Calculated properties

Task: estimate the HSE06 (relaxed in HSE06) result for amorphous InGaZnO₄ (quenching rate = 3 K/ps) with one O atom replaced by Cl (O site originally coordinated by Zn (1.99 Å) and two In (2.03, 2.05 Å), EF at the CBM, referenced to ½Cl₂ and ½O₂) (remark: a learned potential made the glass; not checked against measurements; one site in one model; includes a lasting rearrangement of the glass).
Answer: ΔEf (charge -1) 2.67 eV

Task: estimate the DFT (r2SCAN) result for interstitial O (Oᵢ) in α-quartz SiO₂ (in the q = 0 charge state).
Answer: atoms-in-molecules (AIM) charge of one oxygen atom 0.0 Å from the defect's center -0.80 e, atoms-in-molecules (AIM) charge of one oxygen atom 1.5 Å from the defect's center -0.85 e, atoms-in-molecules (AIM) charge of one silicon atom 1.7 Å from the defect's center 3.22 e, atoms-in-molecules (AIM) charge of one oxygen atom 2.5 Å from the defect's center -1.60 e, atoms-in-molecules (AIM) charge of one silicon atom 2.5 Å from the defect's center 3.21 e and mean QTAIM charge q(O) of 2 atoms 2.7 Å from the centre of the defect -1.61 e